We ran DFT (PBE) on TaIr4Cu5 (P4/mmm) and found that its density is 15.53 g/cm³, its energy above competing phases is 50 meV/atom, its cohesive energy is 5.73 eV/atom and its states at Fermi level is 0.55 per eV per atom.

We ran r2SCAN+U on K2Mn2HF5 (P4/mmm) and found that its calculated band gap is 4.3 eV.

When LuBeSi (P63/mmc) is calculated with DFT (r2SCAN), the shear modulus is 93.3 GPa and the Young's modulus is 215 GPa.

We ran DFT (PBE) on ZrTi2N3I3 (Pmm2) and found that its density is 4.51 g/cm³, its energy above competing phases is 42 meV/atom and its cohesive energy is 5.29 eV/atom.